Relaxed structures from a DFT study of the Σ9 (114) twin boundary in B20 CoSi

They can include metastable forms and reference structures, such as a clean host or a free molecule. Learned potentials proposed many of the starting structures, and made any amorphous part.

The cleaved cell (96 Co and 96 Si atoms, net moment 8.3 μB), relaxed in r2SCAN:
192
Lattice="6.1976 0 0 0 13.1471 0 0 0 38.332" pbc="T T F"
Co 5.793 4.13 6.844
Si 4.572 7.592 6.96
Co 5.191 0.446 7.202
Si 0.623 2.136 7.279
Co 0.449 6.691 7.254
Si 2.008 8.424 7.449
Co 6.051 9.288 7.364
Si 1.114 12.64 7.444
Co 2.688 1.239 7.839
Si 1.532 4.681 7.856
Co 1.989 10.591 8.205
Co 3.579 3.858 8.322
Co 2.93 6.514 8.291
Si 4.118 9.823 8.346
Si 3.541 12.342 8.261
Si 5.085 5.51 8.481
Co 5.766 11.539 8.781
Si 4.574 1.86 8.899
Co 5.115 7.665 9.249
Co 0.499 0.909 9.296
Co 6.029 3.542 9.376
Si 2.034 2.61 9.532
Si 1.051 6.864 9.514
Si 0.46 9.523 9.496
Co 2.711 8.64 9.84
Si 1.44 12.005 10.027
Co 2.013 4.812 10.201
Co 3.573 11.121 10.271
Co 2.888 0.611 10.37
Si 3.557 6.598 10.514
Si 4.144 3.956 10.553
Si 5.095 12.825 10.573
Co 5.796 5.723 10.886
Si 4.545 9.08 11.083
Co 5.095 1.855 11.232
Co 0.471 8.194 11.337
Co 5.993 10.838 11.372
Si 0.481 3.674 11.536
Si 1.036 1.037 11.611
Si 2.022 9.894 11.659
Co 2.684 2.79 11.894
Si 1.45 6.146 12.129
Co 2.018 12.086 12.282
Co 3.567 5.28 12.372
Co 2.914 7.905 12.422
Si 3.564 0.757 12.57
Si 4.149 11.282 12.641
Si 5.113 6.977 12.705
Co 5.761 13.017 12.94
Si 4.531 3.218 13.15
Co 5.133 9.189 13.319
Co 0.453 2.353 13.415
Co 6.017 4.974 13.438
Si 0.47 11.003 13.597
Si 2.006 4.037 13.718
Si 1.062 8.351 13.676
Co 2.677 10.1 13.967
Si 1.429 0.3 14.195
Co 2.032 6.261 14.367
Co 2.903 2.037 14.482
Co 3.569 12.589 14.456
Si 3.585 8.087 14.634
Si 4.15 5.416 14.684
Si 5.092 1.119 14.784
Co 5.784 7.18 15.003
Si 4.551 10.553 15.225
Co 5.062 3.307 15.394
Co 0.503 9.695 15.467
Si 0.432 5.12 15.624
Co 5.999 12.3 15.555
Si 1.006 2.433 15.759
Si 2.041 11.366 15.8
Co 2.643 4.187 15.974
Si 1.466 7.681 16.275
Co 1.993 0.393 16.428
Co 3.605 6.767 16.506
Co 2.993 9.39 16.572
Si 3.475 2.181 16.724
Si 5.188 8.483 16.808
Si 4.148 12.744 16.883
Co 5.736 1.303 17.172
Si 4.49 4.72 17.282
Co 0.37 3.797 17.469
Si 1.988 5.555 17.547
Co 6.07 6.46 17.543
Co 5.164 10.63 17.502
Si 1.16 9.844 17.814
Si 0.48 12.38 17.751
Co 2.632 11.608 18.101
Co 2.076 7.693 18.627
Co 3.396 0.972 18.712
Si 4.937 2.763 18.72
Co 2.774 3.688 18.709
Si 4.197 7.141 18.734
Si 1.2 1.905 18.846
Si 3.579 9.703 18.906
Co 5.944 8.739 19.135
Si 1.645 5.592 19.798
Si 5.762 10.992 19.837
Co 1.146 12.834 19.808
Si 5.18 0.435 20.038
Co 0.282 3.799 20.059
Co 5.695 6.335 20.08
Si 4.159 4.735 20.246
Co 3.557 11.823 20.371
Co 4.201 2.517 20.83
Si 4.697 8.417 20.868
Co 2.64 9.327 20.936
Co 3.226 6.702 21.001
Si 1.069 7.708 21.033
Si 2.697 0.728 21.054
Si 2.095 3.332 21.197
Co 0.437 1.567 21.431
Si 1.683 11.35 21.582
Co 5.741 12.237 21.849
Co 0.167 9.638 21.902
Co 1.06 5.469 21.959
Si 5.729 3.619 22.185
Si 4.171 10.557 22.231
Si 5.113 6.27 22.295
Co 3.519 4.518 22.549
Si 4.786 1.15 22.699
Co 2.653 2.011 22.981
Co 4.156 8.354 22.995
Co 3.328 12.547 22.984
Si 2.603 6.554 23.227
Si 2.018 9.197 23.234
Si 1.109 0.327 23.252
Co 0.418 7.458 23.578
Si 1.661 4.067 23.787
Co 1.082 11.285 23.871
Co 0.19 2.311 24.042
Co 5.721 4.943 24.056
Si 5.745 9.484 24.196
Si 5.164 12.102 24.254
Si 4.184 3.249 24.354
Co 3.529 10.37 24.57
Si 4.762 7.002 24.838
Co 4.194 1.037 24.947
Co 3.281 5.248 25.115
Co 2.618 7.879 25.08
Si 2.633 12.386 25.202
Si 2.059 1.88 25.298
Si 1.077 6.187 25.395
Co 0.452 0.135 25.594
Si 1.657 9.924 25.816
Co 1.08 3.971 26.008
Co 5.737 10.786 26.076
Co 0.184 8.182 26.163
Si 5.739 2.156 26.262
Si 5.15 4.811 26.367
Si 4.19 9.098 26.405
Co 3.532 3.035 26.644
Si 4.77 12.833 26.826
Co 2.617 0.524 27.105
Co 4.189 6.903 27.058
Co 3.279 11.089 27.161
Si 2.631 5.071 27.302
Si 2.051 7.744 27.407
Si 1.071 12.023 27.445
Co 0.449 5.985 27.708
Si 1.663 2.611 27.907
Co 5.732 3.469 28.13
Co 1.094 9.852 28.098
Co 0.198 0.845 28.19
Si 5.728 7.998 28.397
Si 5.149 10.653 28.426
Si 4.198 1.807 28.474
Co 3.536 8.885 28.721
Si 4.798 5.535 28.967
Co 4.196 12.764 29.029
Co 2.648 6.373 29.149
Co 3.297 3.799 29.171
Si 2.652 10.922 29.345
Si 1.993 0.45 29.565
Si 1.071 4.713 29.565
Co 0.351 11.882 29.802
Co 1.096 2.561 30.144
Si 1.686 8.444 30.134
Co 5.765 9.358 30.215
Co 0.222 6.693 30.275
Si 5.691 0.802 30.453
Si 5.163 3.309 30.612
Co 3.585 1.591 30.651
Si 4.252 7.644 30.731
Co 4.109 5.372 31.12
Si 4.755 11.38 31.064
Co 2.699 12.15 31.12
Co 3.298 9.651 31.17
Si 2.744 3.509 31.422
Si 2.07 6.233 31.488
Si 1.21 10.475 31.46

One form of the boundary (96 Co and 96 Si atoms, net moment 7.8 μB), relaxed in r2SCAN:
192
Lattice="6.1976 0 0 0 13.1471 0 0 0 25.3507" pbc="T T T"
Co 0.444 0.13 0.02
Si 1.676 9.937 0.238
Co 1.066 3.959 0.44
Co 0.183 8.184 0.549
Co 5.758 10.799 0.507
Si 5.728 2.142 0.699
Si 5.131 4.797 0.789
Si 4.198 9.115 0.812
Co 3.519 3.043 1.072
Si 4.775 12.847 1.284
Co 2.632 0.556 1.541
Co 4.164 6.891 1.482
Co 3.299 11.111 1.566
Si 2.61 5.062 1.749
Si 2.047 7.737 1.795
Si 1.111 12.032 1.875
Co 0.412 5.97 2.118
Si 1.647 2.591 2.329
Co 1.14 9.848 2.493
Co 5.693 3.449 2.573
Co 0.203 0.845 2.651
Si 5.767 8.033 2.73
Si 4.155 1.778 2.902
Si 5.196 10.715 2.852
Co 3.559 8.969 3.075
Si 4.73 5.466 3.383
Co 4.209 12.75 3.516
Co 2.589 6.383 3.617
Co 3.204 3.758 3.677
Si 2.726 10.972 3.821
Si 1.009 4.664 3.915
Si 2.054 0.404 3.981
Co 0.462 11.846 4.266
Si 1.71 8.433 4.386
Co 1.034 2.516 4.605
Si 4.206 7.599 4.648
Co 5.831 9.356 4.571
Co 0.124 6.692 4.655
Si 5.716 0.765 4.849
Si 5.036 3.301 4.918
Co 3.568 1.541 5.197
Co 4.121 5.457 5.729
Si 2.001 6.008 5.84
Co 3.426 9.465 5.811
Si 1.264 10.391 5.821
Co 2.801 12.177 5.814
Si 5 11.248 5.946
Si 2.622 3.438 6.01
Co 0.25 4.412 6.238
Co 5.051 0.318 6.909
Si 0.436 2.156 6.939
Si 4.56 7.56 6.897
Si 1.02 12.717 7.143
Co 0.507 6.818 7.186
Co 5.92 9.353 7.161
Si 2.043 8.419 7.347
Co 2.64 1.326 7.476
Co 2.001 10.635 7.932
Co 3.559 3.825 8.037
Si 1.503 4.734 7.969
Si 5.131 5.443 8.135
Co 2.976 6.453 8.101
Si 3.503 12.422 8.159
Si 4.107 9.821 8.299
Co 5.763 11.585 8.534
Si 4.514 1.799 8.685
Co 0.457 0.912 8.952
Co 6.031 3.512 8.999
Co 5.14 7.685 9.06
Si 2.026 2.592 9.332
Si 0.474 9.536 9.287
Si 1.088 6.882 9.398
Co 2.687 8.632 9.651
Si 1.414 11.999 9.803
Co 2.869 0.6 10.089
Co 2.042 4.798 10.093
Co 3.55 11.139 10.088
Si 4.178 3.95 10.332
Si 3.599 6.598 10.327
Si 5.091 12.823 10.36
Co 5.782 5.693 10.675
Si 4.544 9.087 10.893
Co 5.109 1.862 10.973
Co 0.485 8.212 11.159
Co 6.016 10.841 11.151
Si 0.45 3.657 11.292
Si 1.03 1.043 11.361
Si 2.024 9.903 11.461
Co 2.659 2.776 11.658
Si 1.443 6.151 11.935
Co 2.009 12.11 12.051
Co 3.579 5.271 12.174
Co 2.932 7.904 12.221
Si 3.561 0.759 12.32
Si 4.148 11.277 12.41
Si 5.128 6.971 12.493
Co 5.754 13.017 12.696
Si 4.522 3.21 12.914
Co 5.131 9.188 13.116
Co 0.44 2.348 13.182
Co 6.015 4.963 13.225
Si 0.47 11.005 13.375
Si 2 4.032 13.487
Si 1.067 8.35 13.465
Co 2.679 10.104 13.748
Si 1.422 0.3 13.96
Co 2.899 2.036 14.241
Co 2.033 6.256 14.157
Co 3.566 12.591 14.216
Si 3.587 8.085 14.424
Si 4.151 5.41 14.47
Si 5.087 1.115 14.55
Co 5.786 7.177 14.794
Si 4.551 10.556 15.004
Co 5.058 3.299 15.168
Co 0.505 9.698 15.248
Co 5.995 12.302 15.326
Si 0.43 5.114 15.405
Si 1.002 2.432 15.527
Si 2.042 11.369 15.577
Co 2.639 4.178 15.751
Si 1.467 7.681 16.058
Co 1.988 0.397 16.192
Co 3.609 6.765 16.292
Co 2.994 9.389 16.352
Si 3.471 2.175 16.496
Si 5.188 8.483 16.591
Si 4.143 12.743 16.656
Co 5.735 1.301 16.942
Si 4.487 4.714 17.061
Co 0.367 3.791 17.246
Si 1.991 5.549 17.324
Co 6.074 6.455 17.331
Co 5.163 10.631 17.281
Si 0.482 12.382 17.524
Si 1.161 9.846 17.593
Co 2.63 11.606 17.872
Co 2.077 7.69 18.405
Co 3.396 0.97 18.489
Si 4.934 2.756 18.496
Co 2.771 3.683 18.486
Si 4.196 7.14 18.515
Si 1.198 1.899 18.622
Si 3.575 9.709 18.685
Co 5.948 8.735 18.914
Si 1.638 5.587 19.572
Si 5.762 10.992 19.614
Co 1.146 12.829 19.584
Si 5.177 0.43 19.818
Co 0.278 3.794 19.836
Co 5.69 6.329 19.861
Si 4.154 4.728 20.023
Co 3.557 11.822 20.152
Co 4.197 2.512 20.607
Si 4.695 8.414 20.644
Co 2.639 9.322 20.713
Si 2.694 0.725 20.835
Co 3.222 6.694 20.777
Si 1.067 7.704 20.81
Si 2.09 3.326 20.975
Co 0.435 1.562 21.209
Si 1.683 11.348 21.36
Co 5.74 12.236 21.627
Co 1.057 5.462 21.735
Co 0.167 9.635 21.675
Si 5.723 3.611 21.963
Si 4.171 10.556 22.008
Si 5.109 6.265 22.074
Co 3.511 4.516 22.327
Si 4.783 1.148 22.479
Co 2.648 2.008 22.764
Co 4.156 8.349 22.768
Co 3.329 12.547 22.765
Si 1.107 0.325 23.035
Si 2.598 6.549 23.002
Si 2.019 9.198 23.007
Co 0.416 7.454 23.35
Si 1.653 4.06 23.568
Co 1.089 11.285 23.649
Co 0.182 2.306 23.826
Co 5.713 4.936 23.834
Si 5.747 9.49 23.967
Si 5.168 12.105 24.037
Si 4.174 3.245 24.136
Co 3.539 10.371 24.333
Si 4.754 6.997 24.611
Co 4.189 1.037 24.726
Co 2.619 7.876 24.849
Co 3.266 5.243 24.897
Si 2.637 12.389 24.995
Si 2.05 1.87 25.085
Si 1.069 6.176 25.168

One form of the boundary (94 Co and 94 Si atoms, net moment 14 μB), relaxed in r2SCAN:
188
Lattice="6.1976 0 0 0 13.1471 0 0 0 25.0858" pbc="T T T"
Co 0.432 0.111 0
Si 1.639 9.885 0.234
Co 1.044 3.948 0.418
Co 5.728 10.76 0.493
Co 0.145 8.14 0.574
Si 5.713 2.135 0.677
Si 5.107 4.787 0.78
Si 4.167 9.073 0.815
Co 3.496 3.029 1.051
Si 4.764 12.819 1.249
Co 2.62 0.515 1.502
Co 4.135 6.875 1.484
Co 3.294 11.073 1.581
Si 2.586 5.046 1.72
Si 2.017 7.716 1.821
Si 1.081 12.003 1.848
Co 0.378 5.955 2.122
Si 1.625 2.59 2.292
Co 5.677 3.46 2.549
Co 1.138 9.835 2.487
Co 0.181 0.838 2.593
Si 5.683 7.958 2.813
Si 5.179 10.633 2.849
Si 4.153 1.78 2.851
Co 3.534 8.898 3.092
Si 4.701 5.56 3.447
Co 4.173 12.749 3.461
Co 2.55 6.312 3.587
Co 3.196 3.764 3.666
Si 2.74 10.92 3.806
Si 2.031 0.387 3.904
Si 0.985 4.665 3.93
Co 0.443 11.831 4.181
Si 1.759 8.376 4.431
Co 1.034 2.498 4.545
Co 5.842 9.295 4.56
Co 0.135 6.66 4.703
Si 5.718 0.742 4.782
Si 5.044 3.301 4.869
Co 3.554 1.522 5.114
Co 4.086 5.397 5.672
Si 1.252 10.424 5.72
Co 2.808 12.22 5.743
Co 3.424 9.599 5.77
Si 2.608 3.444 5.926
Si 1.951 6.145 5.885
Si 5.021 11.302 5.866
Co 0.247 4.412 6.205
Si 4.772 7.65 6.22
Co 5.059 0.347 6.839
Si 0.426 2.174 6.856
Co 5.936 9.409 7.03
Si 1.02 12.747 7.054
Si 1.984 8.419 7.168
Co 2.653 1.346 7.371
Si 1.595 4.735 7.835
Si 5.158 5.545 7.826
Co 2.017 10.659 7.796
Co 3.621 3.845 7.908
Co 2.93 6.526 7.899
Si 4.106 9.762 8.141
Si 3.523 12.432 8.061
Co 5.789 11.606 8.442
Si 4.534 1.831 8.578
Co 6.06 3.566 8.849
Co 5.185 7.615 8.77
Co 0.479 0.951 8.853
Si 0.472 9.511 9.121
Si 2.06 2.625 9.222
Si 1.091 6.905 9.216
Co 2.698 8.632 9.495
Si 1.44 12.012 9.68
Co 3.573 11.134 9.945
Co 2.891 0.624 9.964
Co 2.071 4.831 9.957
Si 3.648 6.624 10.138
Si 4.214 4.001 10.185
Si 5.107 12.838 10.237
Co 5.815 5.734 10.531
Si 4.561 9.079 10.725
Co 5.144 1.9 10.827
Co 0.489 8.226 11
Co 6.027 10.838 11.004
Si 1.058 1.073 11.231
Si 0.48 3.703 11.157
Si 2.035 9.91 11.303
Co 2.701 2.811 11.533
Si 1.472 6.183 11.784
Co 2.024 12.123 11.906
Co 3.61 5.31 12.026
Co 2.954 7.92 12.07
Si 3.585 0.788 12.165
Si 4.164 11.285 12.253
Si 5.153 6.988 12.351
Co 5.765 13.036 12.543
Si 4.558 3.263 12.776
Co 0.47 2.388 13.036
Co 5.154 9.199 12.961
Co 6.053 5.008 13.117
Si 0.485 11.012 13.22
Si 1.091 8.36 13.323
Si 2.031 4.074 13.358
Co 2.701 10.118 13.594
Si 1.433 0.329 13.791
Co 2.062 6.272 14.027
Co 3.577 12.632 14.045
Co 2.903 2.074 14.124
Si 3.611 8.101 14.263
Si 5.117 1.144 14.39
Si 4.181 5.431 14.364
Co 5.82 7.192 14.665
Si 4.573 10.557 14.835
Co 5.06 3.312 15.03
Co 0.521 9.687 15.092
Co 6.017 12.309 15.135
Si 1.018 2.514 15.392
Si 0.515 5.19 15.356
Si 2.045 11.367 15.394
Co 2.664 4.249 15.635
Co 2.024 0.399 16.004
Si 1.497 7.587 15.99
Co 3.647 6.835 16.13
Co 3.001 9.384 16.209
Si 3.457 2.227 16.349
Si 4.167 12.76 16.447
Si 5.213 8.482 16.473
Co 5.754 1.316 16.724
Si 4.438 4.771 16.974
Co 0.355 3.852 17.103
Co 5.163 10.649 17.088
Co 6.063 6.487 17.246
Si 0.479 12.405 17.325
Si 1.153 9.846 17.412
Co 2.643 11.625 17.657
Co 2.112 7.75 18.215
Co 3.39 0.927 18.286
Si 4.946 2.723 18.263
Co 2.774 3.548 18.312
Si 1.176 1.845 18.409
Si 4.247 7.003 18.428
Si 3.589 9.703 18.469
Co 5.95 8.735 18.748
Si 1.426 5.497 18.762
Si 5.771 10.973 19.399
Co 1.139 12.801 19.382
Si 5.178 0.4 19.597
Co 0.262 3.739 19.572
Si 4.214 4.728 19.711
Co 3.544 11.801 19.914
Co 4.181 2.488 20.339
Co 3.268 6.621 20.442
Si 1.04 7.602 20.369
Si 4.603 8.412 20.378
Co 2.577 9.302 20.451
Si 2.675 0.715 20.604
Si 2.091 3.385 20.684
Co 0.409 1.541 20.985
Si 1.664 11.316 21.121
Co 1.013 5.532 21.313
Co 0.138 9.581 21.391
Co 5.719 12.196 21.396
Si 5.726 3.636 21.663
Si 5.107 6.242 21.759
Si 4.137 10.522 21.765
Co 3.5 4.515 22.038
Si 4.757 1.135 22.222
Co 2.624 2.013 22.488
Co 4.126 8.317 22.5
Co 3.306 12.523 22.507
Si 2.55 6.523 22.681
Si 1.983 9.147 22.728
Si 1.09 0.309 22.78
Co 0.383 7.413 23.074
Si 1.637 4.068 23.268
Co 1.053 11.247 23.37
Co 0.17 2.309 23.547
Co 5.709 4.921 23.543
Si 5.718 9.444 23.7
Si 4.162 3.237 23.846
Si 5.139 12.074 23.774
Co 3.496 10.336 24.076
Si 4.725 6.964 24.327
Co 4.173 1.024 24.449
Co 3.244 5.227 24.613
Co 2.587 7.837 24.569
Si 2.612 12.359 24.708
Si 2.034 1.862 24.796
Si 1.045 6.159 24.894

One form of the boundary (94 Co and 94 Si atoms, net moment 12.2 μB), relaxed in r2SCAN:
188
Lattice="6.1976 0 0 0 13.1471 0 0 0 25.1672" pbc="T T T"
Si 0.967 10.612 0.092
Co 0.387 4.667 0.312
Co 5.686 8.852 0.367
Co 5.036 11.477 0.361
Si 5.041 2.848 0.603
Si 4.463 5.503 0.625
Si 3.494 9.784 0.659
Co 2.855 3.761 1
Si 4.061 0.387 1.183
Co 3.507 7.582 1.286
Co 2.578 11.781 1.441
Co 1.932 1.254 1.456
Si 1.947 5.774 1.575
Si 1.358 8.413 1.617
Si 0.383 12.715 1.744
Co 5.956 6.658 1.965
Si 0.976 3.305 2.218
Co 0.386 10.499 2.308
Co 5.042 4.152 2.466
Co 5.666 1.553 2.572
Si 5.051 8.694 2.579
Si 4.447 11.343 2.668
Si 3.507 2.494 2.855
Co 2.819 9.578 2.942
Si 4.087 6.225 3.197
Co 3.499 0.328 3.442
Co 1.943 7.068 3.388
Co 2.654 4.451 3.599
Si 1.915 11.557 3.619
Si 1.357 1.208 3.793
Si 0.43 5.461 3.905
Co 5.894 12.483 4.038
Si 0.959 9.092 4.268
Co 0.412 3.281 4.429
Co 5.022 10.021 4.412
Co 5.714 7.4 4.487
Si 3.541 8.362 4.715
Si 5.05 1.305 4.836
Si 4.513 4.094 4.989
Co 2.804 2.376 5.348
Si 4.011 12.051 5.344
Co 3.421 6.239 5.371
Co 1.871 12.881 5.36
Co 2.529 10.253 5.496
Si 1.879 4.439 5.785
Si 0.301 10.989 5.847
Si 5.218 6.818 6.547
Co 5.226 2.549 6.622
Co 5.76 12.971 6.63
Co 1.155 6.235 6.743
Co 0.42 8.809 6.672
Si 1.135 1.611 6.786
Si 2.617 7.904 6.952
Si 2.014 11.952 7.293
Co 3.342 0.721 7.366
Si 3.425 3.482 7.502
Si 5.948 4.67 7.771
Co 3.58 5.753 7.827
Co 2.795 9.956 7.912
Si 4.863 9.165 8.049
Si 4.346 11.775 8.03
Co 0.282 10.873 8.336
Si 5.254 1.079 8.521
Co 5.796 7.048 8.691
Co 1.149 0.188 8.867
Co 0.434 2.801 8.852
Si 1.727 6.153 9.009
Si 1.142 8.83 9
Si 2.584 1.859 9.195
Co 3.389 7.947 9.395
Co 2.771 4.041 9.669
Si 2.12 11.284 9.708
Co 4.278 10.43 9.934
Co 3.619 13.066 9.909
Si 4.282 5.886 9.986
Si 4.868 3.278 10.154
Si 5.815 12.119 10.209
Co 0.284 5.015 10.347
Si 5.234 8.381 10.642
Co 5.798 1.176 10.805
Co 1.155 7.506 10.857
Si 1.163 3.001 11.049
Co 0.51 10.128 10.975
Si 1.74 0.333 11.179
Si 2.702 9.191 11.235
Co 3.345 2.1 11.437
Si 2.132 5.459 11.614
Co 4.255 4.603 11.895
Co 3.607 7.199 11.944
Co 2.713 11.402 11.897
Si 4.26 0.07 12.135
Si 5.809 6.282 12.202
Si 4.839 10.567 12.235
Co 0.262 12.314 12.522
Si 5.231 2.536 12.676
Co 1.162 1.67 12.945
Co 5.811 8.48 12.896
Co 0.512 4.295 12.95
Si 2.704 3.363 13.242
Si 1.735 7.644 13.208
Si 1.157 10.299 13.187
Co 3.342 9.386 13.583
Si 2.136 12.76 13.767
Co 2.691 5.565 13.869
Co 3.62 1.366 14.024
Co 4.265 11.893 14.04
Si 4.839 4.734 14.201
Si 4.25 7.373 14.159
Si 5.815 0.432 14.328
Co 0.241 6.489 14.549
Si 5.222 9.842 14.801
Co 5.812 2.648 14.892
Co 1.155 8.995 15.049
Si 1.146 4.453 15.163
Co 0.531 11.594 15.156
Si 1.751 1.805 15.252
Si 2.691 10.653 15.438
Co 3.379 3.569 15.526
Si 2.111 6.923 15.781
Co 4.255 6.079 15.971
Co 2.699 12.82 16.026
Si 4.283 1.59 16.202
Co 3.543 8.696 16.183
Si 4.841 11.939 16.377
Si 5.768 7.686 16.489
Co 0.304 0.664 16.621
Si 5.239 4.055 16.851
Co 1.175 3.126 16.995
Co 5.785 9.866 17.012
Co 0.484 5.748 17.07
Si 2.656 4.785 17.299
Si 1.147 11.842 17.42
Si 1.685 9.053 17.573
Co 4.326 0.266 17.944
Si 2.186 1.096 17.927
Co 3.394 10.771 17.931
Co 2.777 6.909 17.955
Co 3.668 2.894 18.08
Si 5.897 2.158 18.43
Si 4.318 8.709 18.368
Si 0.979 6.329 19.131
Co 0.438 0.176 19.213
Co 0.972 10.598 19.206
Co 5.777 4.338 19.255
Co 5.043 6.912 19.327
Si 5.063 11.536 19.369
Si 3.581 5.244 19.535
Si 4.184 1.195 19.877
Co 2.855 12.426 19.949
Si 2.773 9.665 20.085
Co 2.617 7.394 20.41
Si 0.25 8.477 20.355
Co 3.403 3.191 20.495
Si 1.851 1.373 20.613
Si 1.334 3.983 20.633
Co 5.915 2.274 20.92
Si 0.944 12.068 21.104
Co 0.401 6.1 21.275
Co 5.763 10.346 21.436
Co 5.048 12.959 21.45
Si 5.055 4.317 21.584
Si 4.47 6.994 21.593
Si 3.614 11.288 21.778
Co 2.809 5.2 21.978
Si 4.078 1.863 22.292
Co 3.427 9.106 22.253
Co 2.578 0.082 22.493
Co 1.919 2.717 22.517
Si 1.916 7.262 22.57
Si 1.33 9.869 22.738
Si 0.382 1.028 22.793
Co 5.914 8.132 22.931
Si 0.964 4.766 23.225
Co 5.043 5.641 23.441
Co 0.4 11.971 23.389
Co 5.688 3.019 23.559
Si 5.035 10.146 23.632
Si 3.495 3.956 23.819
Si 4.458 12.814 23.763
Co 2.853 11.047 24.02
Si 4.066 7.689 24.197
Co 3.485 1.745 24.481
Co 2.591 5.948 24.527
Co 1.942 8.544 24.479
Si 1.937 13.077 24.718
Si 1.358 2.58 24.818
Si 0.388 6.865 24.786
Co 5.936 0.833 25.105

One form of the boundary (96 Co and 96 Si atoms, net moment 14.5 μB), relaxed in r2SCAN:
192
Lattice="6.1976 0 0 0 13.1471 0 0 0 25.625" pbc="T T T"
Si 2.439 6.46 0.022
Co 1.862 0.51 0.174
Co 0.958 4.728 0.333
Co 0.314 7.31 0.272
Si 0.328 11.814 0.447
Si 5.931 1.358 0.519
Si 4.96 5.644 0.605
Co 4.315 12.732 0.814
Si 5.547 9.346 1.053
Co 4.963 3.454 1.226
Co 3.413 10.209 1.303
Co 4.056 7.604 1.39
Si 3.413 1.63 1.457
Si 2.832 4.293 1.581
Si 1.869 8.54 1.639
Co 1.214 2.545 1.861
Si 2.441 12.269 2.044
Co 0.306 0.011 2.273
Co 1.861 6.362 2.308
Co 0.977 10.517 2.368
Si 0.304 4.555 2.575
Si 5.924 7.188 2.647
Si 4.99 11.447 2.594
Co 4.288 5.442 2.973
Si 5.545 2.076 3.085
Co 4.054 0.314 3.341
Co 3.399 2.911 3.343
Co 4.987 9.276 3.326
Si 1.837 1.237 3.612
Si 3.432 7.479 3.663
Si 2.821 10.089 3.717
Co 1.24 8.349 3.959
Si 2.427 4.993 4.278
Co 1.873 12.186 4.278
Co 0.947 3.246 4.486
Co 0.307 5.885 4.485
Si 5.915 12.981 4.601
Si 0.379 10.404 4.661
Si 4.967 4.164 4.775
Co 4.394 11.315 4.831
Co 4.923 1.917 5.256
Si 5.658 8.041 5.415
Si 3.373 0.222 5.566
Co 4.025 6.174 5.599
Co 3.546 8.833 5.603
Si 2.787 2.693 5.666
Co 1.196 0.98 5.808
Si 1.873 7.111 5.779
Co 1.801 4.885 6.667
Si 1.133 11.869 6.732
Si 0.198 2.891 6.844
Co 5.765 10.134 6.798
Si 3.595 10.962 6.777
Co 4.242 3.821 6.93
Si 5.802 5.734 6.927
Co 5.138 12.822 6.915
Si 0.574 8.186 7.644
Co 2.769 7.275 7.826
Co 1.274 0.919 8.035
Co 2.024 9.993 7.961
Si 4.292 8.912 8.124
Si 2.707 2.83 8.193
Si 3.387 0.145 8.253
Co 5.002 1.892 8.519
Si 3.677 5.262 8.539
Co 5.993 4.353 8.773
Co 5.244 6.962 8.935
Co 4.315 11.147 8.889
Si 1.299 6.031 9.146
Si 0.217 10.346 9.199
Si 5.867 12.974 9.155
Co 1.909 12.108 9.571
Si 0.652 2.344 9.747
Co 1.253 8.238 9.859
Co 2.793 1.45 10.037
Co 2.134 4.096 10.042
Si 3.38 7.415 10.208
Si 2.772 10.041 10.173
Si 4.348 3.162 10.272
Co 4.985 9.149 10.54
Si 3.76 12.522 10.788
Co 4.348 5.335 10.851
Co 5.882 11.659 11.028
Co 5.204 1.157 11.06
Si 0.267 4.531 11.249
Si 5.899 7.13 11.178
Si 1.214 0.211 11.363
Co 1.903 6.261 11.564
Si 0.652 9.59 11.79
Co 1.228 2.43 11.965
Co 2.783 8.724 12.049
Co 2.128 11.338 12.091
Si 2.796 4.25 12.246
Si 3.363 1.609 12.327
Si 4.334 10.408 12.373
Co 4.983 3.367 12.591
Si 3.759 6.688 12.834
Co 4.336 12.637 12.987
Co 5.884 5.837 13.085
Co 5.24 8.419 13.145
Si 5.87 1.333 13.26
Si 0.267 11.789 13.332
Si 1.238 7.503 13.418
Co 1.883 0.416 13.626
Si 0.651 3.801 13.865
Co 1.234 9.694 14.038
Co 2.784 2.938 14.115
Co 2.141 5.544 14.203
Si 2.785 11.518 14.27
Si 3.366 8.854 14.394
Si 4.329 4.608 14.451
Co 4.984 10.602 14.673
Si 3.757 0.878 14.856
Co 4.336 6.785 15.121
Co 5.892 13.136 15.085
Co 5.221 2.63 15.181
Si 1.207 1.7 15.407
Si 5.893 8.592 15.387
Si 0.274 5.959 15.459
Co 1.909 7.706 15.785
Si 0.653 11.071 15.898
Co 1.211 3.871 16.139
Co 2.798 10.237 16.155
Co 2.144 12.833 16.154
Si 4.361 11.91 16.425
Si 3.377 3.058 16.53
Si 2.766 5.668 16.476
Co 4.958 4.798 16.771
Co 4.325 0.962 17.09
Si 3.771 8.154 17.09
Co 5.89 7.262 17.298
Co 5.251 9.901 17.299
Si 0.282 0.166 17.414
Si 5.819 2.743 17.474
Co 1.803 1.832 17.644
Si 1.231 8.983 17.588
Co 1.275 11.23 18.068
Si 0.539 5.106 18.228
Co 2.652 4.314 18.416
Co 2.172 6.973 18.412
Si 2.825 12.926 18.379
Si 3.411 10.454 18.479
Si 4.325 6.036 18.592
Co 5.002 12.167 18.621
Si 5.064 1.279 19.544
Co 4.397 8.262 19.479
Si 2.603 2.185 19.589
Co 0.432 3.013 19.61
Co 1.06 0.325 19.727
Si 0.395 7.413 19.74
Co 1.956 9.326 19.742
Si 6 10.256 19.657
Si 5.623 4.961 20.456
Co 3.428 5.872 20.639
Co 4.174 3.154 20.773
Co 4.923 12.228 20.847
Si 1.906 4.235 20.937
Si 3.49 10.317 21.005
Si 2.81 13.002 21.065
Co 1.195 11.256 21.331
Si 2.521 7.885 21.351
Co 0.205 8.794 21.586
Co 1.882 2 21.702
Co 0.954 6.186 21.748
Si 0.33 0.174 21.967
Si 5.98 2.801 22.011
Si 4.898 7.116 21.958
Co 4.289 1.039 22.384
Si 5.545 10.804 22.56
Co 4.945 4.909 22.671
Co 3.404 11.697 22.85
Co 4.063 9.051 22.855
Si 3.425 3.106 22.986
Si 2.818 5.733 23.02
Si 1.849 9.985 23.085
Co 1.213 3.998 23.353
Si 2.438 0.625 23.601
Co 1.85 7.812 23.663
Co 0.316 1.488 23.84
Co 0.993 11.99 23.873
Si 0.299 6.017 23.991
Si 5.93 8.616 24.061
Si 4.983 12.937 24.176
Co 4.295 6.886 24.376
Si 5.546 3.557 24.602
Co 4.969 10.717 24.778
Co 4.069 1.809 24.903
Co 3.415 4.423 24.861
Si 3.402 8.897 25.058
Si 2.834 11.539 25.139
Si 1.863 2.74 25.186
Co 1.215 9.78 25.404
